Calculated properties

## SrAuCd [Pnma]
DFT (r2SCAN) results
EFG V_zz (Sr): 2.97 ×10²¹ V/m²
quadrupole asymmetry parameter for strontium: 0.31
Sr quadrupolar coupling constant C_Q (absolute value): 21.9 MHz
highest Sr NQR frequency: 3.63 MHz
EFG V_zz (Cd): -4.61 ×10²¹ V/m²
quadrupole asymmetry parameter for cadmium: 0.02

## C11H9F3N4O2 [P-1, no. 2]
r2SCAN+rVV10 results
minimum H–N interatomic distance: 1.02 Å
minimum C–H interatomic distance: 1.08 Å
minimum O–N interatomic distance: 1.23 Å
minimum C–N interatomic distance: 1.33 Å
minimum C–F interatomic distance: 1.34 Å
closest C–C contact distance: 1.37 Å

## Ge1 Pt1 Si1 [P21/c, no. 14]
DFT (r2SCAN) results
imaginary part of the interband dielectric function at 3 eV: 16
imaginary part of the interband dielectric function at 5 eV: 10

## SrLaGe3 [Cmcm]
DFT (r2SCAN) results
unscreened Drude plasma energy: 3.02 eV
minimum unscreened ħω_p over polarizations: 2.18 eV
energy of the lowest plasmon mode: 13.14 eV
−ε_1/ε_2 at 633 nm: 0.21
solar absorptance of an opaque sample: 47 %
visible transmittance T_vis at a film thickness of 10 nm: 38 %

## TcC4H6S4 [C2/m]
r2SCAN+rVV10 results
CBM effective mass: 5.40 m_0

## HgI2Cl8 [C2/c]
r2SCAN+rVV10 results
avg. Bader charge (Hg): 0.93 e
avg. Bader charge (I): 1.16 e
avg. Bader charge (Cl): -0.41 e

## CoAu5 [P4/mmm]
DFT (r2SCAN) results
net spin moment: 0.00 μB per atom

## Ag5 F4 O1 [I4/m, no. 87]
DFT (r2SCAN) results
minimum Ag–O interatomic distance: 2.24 Å
minimum Ag–F interatomic distance: 2.28 Å

## C1 Se1 Ti1 Zr1 [P63mc, no. 186]
DFT (r2SCAN) results
number of electrons in occupied 4p states per Se atom: 4.6
occupied Se 4p band centre relative to E_F: -4.63 eV

## As2 La3 Se1 [Immm, no. 71]
r2SCAN+rVV10 results
bulk modulus K: 74 GPa

## Ca1 Eu1 K2 Sb2 [P-4m2, no. 115]
r2SCAN+U results
mean combined spin moment of each Eu atom and the polarization it induces: 6.97 μ_B

## Ag3 Rb1 Se1 Te1 [C2/m, no. 12]
r2SCAN+rVV10 results
cell volume per atom: 26.4 Å^3/atom